## trigonal ordered Sn0.5Si4.5C (No. 143)
PBE results
conduction-band effective mass: 0.29 m₀

## rhombohedral GaAlS3 (No. 161)
PBEsol results
conduction-band effective mass: 0.18 m₀